Calculated properties

Calculations on MgSe₂Zn (301̄) in Cm (MgSe2Zn termination above MgSe2Zn, from the bulk band edges) with DFT-HSE06 yield an ionization potential (IP) of 6.61 eV. With DFT-r2SCAN, we obtain for CoGeS (100) in P2₁/c (Ge termination above Co, from the bulk band edges) an ionization potential (IP) of 4.37 eV. With DFT-r2SCAN, we obtain for Ca₃La₂Si₄ (100) in P2₁/c (Si termination above La, from the bulk band edges) an ionization potential (IP) of 4.49 eV. With DFT-HSE06, we obtain for GaInN₂ (110) in Pmc2₁ (GaInN2 termination above GaInN2, from the bulk band edges) an ionization potential (IP) of 5.77 eV.